- methylated amorphous SiO2 with 2.8 Si-CH3/nm² and 1.4 OH/nm² (model of SiOCH), reaction O-H* + Ru(tmm)(CO)3 → O-Ru(CO)3(tmm·H)* (Ru(tmm)(CO)3 = tricarbonyl(trimethylenemethane)ruthenium) at a full inhibitor layer of butyltrihydroxysilane (bound by Si(nBu)(OH)3 → SiC4H11O3* + H*; 2.8 per nm²), less one molecule per cell,, 1.45 nm² cell: r²SCAN+rVV10 (remark: not checked against measurements; a higher saddle may lie on the way; a surface atom is drawn up, over an unknown barrier; an unconfirmed saddle; one patch of a glass that a learned potential made; the slab may have a lower form) transition-state energy referenced to the reactants at infinite separation 0.97 eV, ETS − EIS, with the adsorbed state as initial state (IS) 1.79 eV, ETS(inhibited) − ETS(uninhibited), each at its best site 0.52 eV
- W(110) (clean surface), reaction [C4H9N]H* + HfCp(NMe2)3 → [C4H9N]Hf(C5H5)(NMe2)2* + HNMe2 (HfCp(NMe2)3 = (cyclopentadienyl)tris(dimethylamido)hafnium) at a full inhibitor layer of butylamine (bound by BuNH2 → C4H10N* + ½ H2; 6.1 per nm²), 1.48 nm² cell: optB88-vdW//r²SCAN+rVV10 (remark: not checked against measurements; from a constrained structure, not a true saddle) transition-state energy referenced to the reactants at infinite separation 11.88 eV, ETS − EIS, with the adsorbed state as initial state (IS) 12.69 eV
- Mo(110) (clean surface), reaction MoO2Cl2 → MoO2Cl* + Cl* at a full inhibitor layer of acetylacetone (enol) (bound by Hacac → C5H7O2* + ½ H2; 3.3 per nm²), 1.54 nm² cell: rev-vdW-DF2//r²SCAN+rVV10 (remark: not checked against measurements; an unconfirmed saddle) transition-state energy referenced to the reactants at infinite separation 0.67 eV
- Ru(0001) (clean surface), reaction [C4H10O3P]H* + HfCl4 → [C4H10O3P]HfCl3* + HCl at a full inhibitor layer of butylphosphonic acid (bound by BuPO3H2 → PC4H10O3* + ½ H2; 5.7 per nm²), less one molecule per cell,, 1.57 nm² cell: optB88-vdW//r²SCAN+rVV10 (remark: not checked against measurements; the reference layer relaxed to a lower form; the top may be a constrained point on the way into the layer) transition-state energy referenced to the reactants at infinite separation 1.45 eV
- amorphous Al2O3 with 7.2 OH/nm², reaction [CHO2]* + MoCl5 → Cl* + [CHO2]MoCl4* at a full inhibitor layer of HCOOH (bound by HCOOH + OH* → CHO2* + H2O; 4.5 per nm²), 1.11 nm² cell: optB88-vdW//r²SCAN+rVV10 (remark: not checked against measurements; an unconfirmed saddle; one patch of a glass that a learned potential made; the slab has a lower form) transition-state energy referenced to the reactants at infinite separation -0.24 eV, ETS − EIS, with the adsorbed state as initial state (IS) 1.23 eV
- amorphous HfO2 with 6.7 OH/nm², reaction O-H* + HfCp(NMe2)3 → O-Hf(C5H5)(NMe2)2* + HNMe2 (HfCp(NMe2)3 = (cyclopentadienyl)tris(dimethylamido)hafnium) at a full inhibitor layer of pyrrole (bound by pyrrole + OH* → C4H4N* + H2O; 3.3 per nm²), less one molecule per cell,, 1.19 nm² cell: r²SCAN+rVV10 (remark: not checked against measurements; an unconfirmed saddle; one patch of a glass that a learned potential made) transition-state energy referenced to the reactants at infinite separation 0.09 eV, ETS − EIS, with the adsorbed state as initial state (IS) 1.47 eV, ETS(inhibited) − ETS(uninhibited), each at its best site 1.82 eV
- amorphous TiO2 with 4.1 OH per nm², reaction [C4H10O3P]H* + HfCl4 → [C4H10O3P]HfCl3* + HCl at a full inhibitor layer of butylphosphonic acid (bound by BuPO3H2 + OH* → PC4H10O3* + H2O; 3.4 per nm²), less one molecule per cell,, 1.46 nm² cell: r²SCAN+rVV10 (remark: not checked against measurements; an unconfirmed saddle; one patch of a glass that a learned potential made; the reference layer relaxed to a lower form) transition-state energy referenced to the reactants at infinite separation -0.64 eV, ETS − EIS, with the adsorbed state as initial state (IS) 0.72 eV
- pristine TiN(100), reaction Ru(EtCp)2 → C14H17Ru* + H* (by C-H scission, on the surface's metal atoms; Ru(EtCp)2 = bis(ethylcyclopentadienyl)ruthenium) at a full inhibitor layer of hexafluoroacetylacetone (enol) (bound by Hhfac → C5HO2F6* + ½ H2; 2.8 per nm²), 1.78 nm² cell: optB88-vdW//r²SCAN+rVV10 (remark: not checked against measurements; from a constrained structure, not a true saddle; its electronic state is in doubt) transition-state energy referenced to the reactants at infinite separation 2.71 eV, ETS − EIS, with the adsorbed state as initial state (IS) 3.56 eV, ETS(inhibited) − ETS(uninhibited), each at its best site 2.50 eV
- amorphous Si3N4 film surface with NH2 and NH site densities of 4.3 and 4.3 nm⁻², respectively, reaction N-H* + Ru(tmm)(CO)3 → N-Ru(CO)3(tmm·H)* (Ru(tmm)(CO)3 = tricarbonyl(trimethylenemethane)ruthenium) at a full inhibitor layer of benzotriazole (bound by benzotriazole + NH2* → C6H4N3* + NH3; 3.4 per nm²), less one molecule per cell,, 1.16 nm² cell: optB88-vdW//r²SCAN+rVV10 (remark: not checked against measurements; from a constrained structure, not a true saddle; its edge-sharing tetrahedra may be unusually reactive; one patch of a glass that a learned potential made; the slab has a lower form; the true top may be higher) transition-state energy referenced to the reactants at infinite separation 0.37 eV, ETS − EIS, with the adsorbed state as initial state (IS) 1.31 eV, ETS(inhibited) − ETS(uninhibited), each at its best site 0.24 eV
- bare Cu(111), reaction C4H9S* + H2O → BuSH + OH* at a full inhibitor layer of butanethiol (bound by BuSH → C4H9S* + ½ H2; 6.1 per nm²), 1.48 nm² cell: rev-vdW-DF2//r²SCAN+rVV10 (remark: r2SCAN+rVV10 missed its lab check on layers' densities and losses; a higher saddle may lie on the way) transition-state energy referenced to the reactants at infinite separation 0.96 eV, maximum barrier from a local minimum on the reaction path 0.75 eV
- hydroxylated monoclinic ZrO2(-111), with 4.5 bridging OH per nm², reaction MoCl5 → MoCl4* + Cl* at a full inhibitor layer of trimethoxy(propyl)silane (bound by Si(nPr)(OMe)3 + H* → SiC5H13O2* + CH4O; 2.3 per nm²), 1.33 nm² cell: optB88-vdW//r²SCAN+rVV10 (remark: not checked against measurements; a higher saddle may lie on the way; from a constrained structure, not a true saddle) transition-state energy referenced to the reactants at infinite separation 2.22 eV, ETS − EIS, with the adsorbed state as initial state (IS) 2.78 eV, ETS(inhibited) − ETS(uninhibited), each at its best site 4.95 eV
- Si(100)-(2×1) with H-Si-Si-H surface dimers (one H per dimer atom), reaction Si-H* + Mo(NMe2)4 → Si-NMe2* + MoH(NMe2)3 (Mo(NMe2)4 = tetrakis(dimethylamido)molybdenum), 1.18 nm² cell: HSE06-D3(BJ)//r²SCAN+rVV10 (remark: r2SCAN+rVV10 missed its lab check on barriers; from a constrained structure, not a true saddle) transition-state energy referenced to the reactants at infinite separation 0.38 eV
- hydrogenated amorphous silicon carbide (a-SiC:H, 42 at.% H, Si40C44H60 cell), reaction Si-Si + NH3 → Si-NH2 + H-Si of one molecule with one Si-Si bond, at one 2.31 Å bond picked as typical, with the attacked Si bonded to 1 H, 2 C and 1 Si, and the leaving Si to 2 C and 2 Si at angles of 103°, 113° and 114° to the bond: rev-vdW-DF2 on r²SCAN+rVV10 geometries (remark: barely checked against measurements; the glass is a bond-switching model; other bonds change too; probably about 0.2 eV too low, to judge by coupled cluster on molecules) energy of the transition state with respect to the separated reactants (free molecule and glass) 2.86 eV, barrier to reaction from the molecule's energetically most favourable state beside the bond 2.83 eV
- bare TiSi2(001) in the C54 phase, reaction RuO4 → Ru* + O* + O* + O* + O* (in which further bonds part too), 1.57 nm² cell: rev-vdW-DF2//r²SCAN+rVV10 (remark: r2SCAN+rVV10 missed its lab check on barriers; a higher saddle may lie on the way; a lower path may exist; other bonds change too; the slab has a lower form) transition-state energy referenced to the reactants at infinite separation -9.94 eV, maximum barrier from a local minimum on the reaction path 0.04 eV